First-principles data

HfMg (P4/nmm) by r2SCAN -> V/N 22.5 Å³ per atom
LuGeNO2 (Imma) by PBEsol -> lowest q = 0 optical phonon frequency ν_opt (minus sign if imaginary) -131.2 cm⁻¹, mean high-frequency relative permittivity 6.161, long-wavelength refractive index n∞ averaged over polarisation directions 2.482
Ga2PSb (P3m1), [1-100] axis strained uniaxially by -0.5% by r2SCAN+SOC -> electronic density of states near the Fermi level (within about 0.2 eV) 0.022 states/eV per atom
Mg3CdHg2Se2Te4 (P1) by HSE06 -> computed E_gap 1.64 eV
MgPt6Pd (Fm-3m) by HSE06 -> arithmetic mean of the Voigt and Reuss shear moduli 67.79 GPa, Young's modulus (Voigt–Reuss–Hill average) 185.1 GPa, C11 295.5 GPa, C12 196.3 GPa, C44 83.57 GPa, VRH Poisson's ratio 0.365
Rb4HI3 (Pm-3m) by LDA -> average electron effective mass 0.54 m0
HfScCu (I4mm) by PET-MAD-S 1.6 (machine-learned potential) -> V/N 18.9 Å³ per atom
AuIrO2 (P63/mmc) by SG4 -> θD from the mean sound velocity 254.7 K
Hf5Se (C2/m), constrained to the Hf5Te lattice by HSE06 -> computed E_gap 0.00 eV
KAg3SnSe4 (P-43m) by evGW@r2SCAN -> computed Eg (direct) 2.484 eV
LHO pyrochlore by PBEsol -> formation energy -3.60 eV per atom
Re2MoS4SeTe (Cm) by HSE06+D3(BJ) (remark: doubtful: it includes the strain energy of another functional's geometry) -> enthalpy of mixing ΔH_mix from the Cm end members Mo3S4SeTe and Re3S4SeTe -40.42 meV per atom
ZrV2C (Cmcm) by PET-OMat-S (machine-learned potential) -> V/N 12.9 Å³ per atom
YLiO2 (P63/mmc) by PBEsol -> static εr 19.9
TiPtSi (F-43m), (110) plane strained biaxially by +3%, remaining dimensions unchanged by r2SCAN -> strain energy 35.82 meV per atom, half-trace of the in-plane stress tensor (compression negative) 10.81 GPa
MgHfSiO5 (Cc) by r2SCAN -> shortest Mg nearest-neighbour distance 1.958 Å, longest Mg–neighbour distance in the first coordination sphere 2.199 Å
TiTa2Al2 (P4/mbm) by WC -> electronic density of states near the Fermi level (within about 0.2 eV) 0.679 states/eV per atom
cubic perovskite CsMgCl3 (Pm-3m) by r2SCAN -> static εr 8.2
CuZn2AlS4 (I-4) by PBEsol -> average electron effective mass 0.19 m0
MgNbIrZn (F-43m) by PBEsol -> lowest q = 0 optical phonon frequency ν_opt (minus sign if imaginary) 115.3 cm⁻¹
Hf2MoAg (P4/mmm) by MACE-MPA-0 (machine-learned potential) -> K0 134 GPa
Sn3NO4F3 (R3) by r2SCAN -> formation energy -1.38 eV per atom
MgZn4Se5 (I-4m2), on the lattice of MgZn4S5 by r2SCAN (remark: without LO-TO splitting) -> maximum zone-center phonon frequency (no LO-TO splitting) 405 cm⁻¹
CdHgS2 (P3m1), biaxially strained by +1.2% in the (0001) plane by PET-OMat-S (machine-learned potential) -> mean κ_lat (T = 300 K) 2.400 W/(m·K), 300 K lattice thermal conductivity (LTC) transverse to the c axis 2.653 W/(m·K), lattice thermal conductivity parallel to c (300 K) 1.893 W/(m·K), isotopically pure lattice thermal conductivity κ_pure at 300 K, averaged over x, y and z 2.429 W/(m·K)
BaRuF6 (R-3m) by PBEsol -> arithmetic mean of the Voigt and Reuss shear moduli 18.31 GPa, Young's modulus (Voigt–Reuss–Hill average) 49.46 GPa, C11 82.25 GPa, C12 44.08 GPa, C13 34.51 GPa, C33 106.0 GPa
fluorite-type PtAl2 (Fm-3m), -2.4% uniaxial strain along [001] by HSE06 -> computed E_gap 0.00 eV [experiment: unstrained PtAl2 (Fm-3m): band gap 0 eV (a metal, no gap)]
RbLiCl2 (Cmcm) by LDA -> formation energy -2.07 eV per atom
ZrSe (P4/nmm) by HSE06 -> electronic density of states near the Fermi level (within about 0.4 eV) 0.476 states/eV per atom
Na2TaBiO6 (R3), biaxially strained by +0.8% in the (10-10) plane by mBJ -> computed Eg (direct) 2.538 eV
BaCaZr2O6 (Imm2) by SevenNet-l3i5+D3(BJ) (machine-learned potential) -> formation energy -3.29 eV per atom
Al8P7As (F-43m) by r2SCAN -> lowest q = 0 optical phonon frequency ν_opt (minus sign if imaginary) 97.71 cm⁻¹, mean κ_lat (T = 300 K) 60.53 W/(m·K), isotopically pure lattice thermal conductivity κ_pure at 300 K, averaged over x, y and z 60.53 W/(m·K)
CaCdPH (R-3m), constrained to the CaZnPH lattice by HSE06 -> computed Eg (direct) 2.783 eV